compound & space group & system & method & remark & result \\
\hline
SrCa$_4$O$_5$ & C2/m & (010) face, 5.1 Å thick & r²SCAN+D3(BJ)-ATM & - & specific surface energy 1.9 J m⁻² \\
AuAg$_4$ & I4/m & (110) face, 4.5 Å thick & WC & doubtful: it includes the strain energy of another functional's geometry & specific surface energy 1.3 J m⁻² \\
MoNiB2 & P21/m & (010) surface, 6.0 Å film & r2SCAN & - & average DOS within approximately ±0.2 eV of the Fermi level 0.451 states/eV per atom \\
pyrophyllite dehydroxylate (Al$_2$Si$_4$O$_{11}$) & - & 2D slab, 1L & HSE06+D3 & - & theoretical minimum direct energy gap 6.287 eV \\
W & Pm$\bar{3}$n & - & LDA+SOC & - & average DOS within approximately ±0.4 eV of the Fermi level 0.453 states/eV per atom \\
MgPd$_2$Zn & I4/mmm & neutral N interstitial defect, calculated in a cell of 32 atoms & r2SCAN & - & average DOS within approximately ±0.4 eV of the Fermi level 0.240 states/eV per atom \\
Ga$_3$AlAs$_2$Sb$_2$ & C2 & neutral Ga-site vacancy (site 2 of 2), calculated in a cell of 32 atoms & r2SCAN & - & average nearest-neighbor outward relaxation at the defect site -0.217 Å; maximum host-atom displacement 0.429 Å \\
Ba$_2$Au$_3$Zn$_4$Ge & P$\bar{4}$m2 & neutral Zn-site vacancy (site 2 of 3), calculated in a cell of 30 atoms & HISS & - & average DOS within approximately ±0.4 eV of the Fermi level 0.345 states/eV per atom \\